Simulation summary

Q: What does HSE give for tetragonal MgY₂ScAs (magnesium yttrium scandium arsenide) (P4/mmm, #123)?
A: The C33 is 137.3 GPa, the C44 is 26.70 GPa, the ν_VRH is 0.236, the polycrystalline longitudinal sound velocity is 5.434 km/s, the S-wave velocity of the polycrystalline material is 3.196 km/s and the θD from elastic constants is 339.9 K.

Task: estimate the r2SCAN+SOC result for orthorhombic Ag₂B (silver boride) (Immm, #71).
Answer: average volume per atom 14.6 A^3/atom